formula	symmetry	functional	result
Ir1 Na4 O5	P-1, #2	r2SCAN meta-GGA	electrons per atom (filled shells, Ir 5d) 6.1; band centre from the valence band top (filled shells, Ir 5d) -4.83 eV; electrons per atom (filled shells, O 2p) 5.0; band centre from the valence band top (filled shells, O 2p) -2.61 eV
Ga4 Ni1 Ru3	Pmmm, #47	r2SCAN meta-GGA	unscreened plasma energy of free electrons 5.07 eV; least unscreened plasma energy over polarisations 4.62 eV; lowest plasmon 19.81 eV; sunlight absorbed by an opaque piece 45 %; daylight through a 10 nm film 29 %; width of hyperbolic range 0.00 eV
Ag1 Cl5 I1	P-1, #2	r²SCAN+rVV10	sizes of spin moments (with spin-orbit coupling, Ag) 0.21 μB
Mg5 Sc6 Zn1	Cmmm, #65	r2SCAN meta-GGA	log moment slope with log volume 0.88; hydrostatic bulk modulus 54.7 GPa
Al1 Ca2 Si2	P4/mbm, #127	r2SCAN meta-GGA	electrons per atom (filled shells, Al 3p) 2.5; band centre from the Fermi level (filled shells, Al 3p) -2.77 eV; electrons per atom (filled shells, Si 3p) 3.5; band centre from the Fermi level (filled shells, Si 3p) -2.55 eV
Li4 Mn1 O12 Ti1 W2	P1, #1	r²SCAN+U	electron mass (at 14° from b) 0.66 m_e; electron mass (at 14° from a) 0.90 m_e; electron mass (normal to the ab plane) 9.0 m_e
In5 Pd1 S8	F-43m, #216	r2SCAN meta-GGA	electrons per atom (filled shells, Pd 4d) 9.0; band centre from the Fermi level (filled shells, Pd 4d) -2.16 eV; electrons per atom (filled shells, In 5s) 0.9; band centre from the Fermi level (filled shells, In 5s) -6.86 eV; electrons per atom (filled shells, In 5p) 1.5; electrons per atom (filled shells, S 3p) 4.6
Na2 Ni1 O6 Pd2	C2/m, #12	HSE06 hybrid DFT	sizes of the largest moments within atomic spheres (Ni) 1.70 μB
CuNi2IrO6	R3	r²SCAN+U	shear modulus 71.5 GPa; Young's modulus 190 GPa; Poisson ratio 0.33; density 7.78 g/cm³; hydrostatic bulk modulus 184 GPa; universal anisotropy index 0.28
B1 Ca3 N3	P6_3/m, #176	r²SCAN with spin–orbit coupling	valence spin splitting 0.00 meV; valence spin splitting coefficient α 0.00 eV Å; conduction spin splitting 0.00 meV; conduction spin splitting coefficient α 0.00 eV Å
Cr2 In1 O8 Tl1	P-3m1, #164	r2SCAN meta-GGA	electron mass (in the ab plane) 4.5 m_e; electron mass (along c) 11 m_e
Cl1 O8 Sc1 Tc2	P-3m1, #164	r2SCAN meta-GGA	distance to the next valence band 0.00 eV
K4 Se2 Sn1 Te2	Pnma, #62	HSE06 hybrid DFT	calculated band gap 2.42 eV
Ba1 F6 Ga1 Li1	P312, #149	r²SCAN shifted to the HSE06 gap	refractive index at 589 nm (across c) 1.44; refractive index at 589 nm (along c) 1.45
F1 S2 Sc1 Sr1	P4/mmm, #123	r2SCAN meta-GGA	calculated band gap 1.58 eV
C13H19NO5	P2_1, #4	r²SCAN+rVV10	distance to the next valence band 0.02 eV